We ran r2SCAN on C substituting for O (next to 2 Mg and 2 Ti) in karrooite (MgTi2O5) (Cmcm) (1 in 30) and found that its total spin moment ms of the cell is 2 μ_B and its largest local magnetic moment (spin contribution) is 1.123 μ_B.
We ran LDA on Ta_Ni in awaruite (Ni3Fe) (1 in every 24 substituted) (remark: doubtful) and found that its total spin moment ms of the cell is 33.91 μ_B.
We ran r2SCAN on a neutral In-on-As antisite (site 6 of 7) in In5Al2As7 (P1) (28-atom cell) (remark: doubtful) and found that its total spin moment ms of the cell is 0.461 μ_B and its largest local magnetic moment (spin contribution) is 0.060 μ_B.
When neutral Ge_i in monoclinic Ge2VF8 (C2/m) (33-site supercell) is calculated with rVV10, the total spin moment ms of the cell is 5 μ_B and the largest local magnetic moment (spin contribution) is 1.426 μ_B.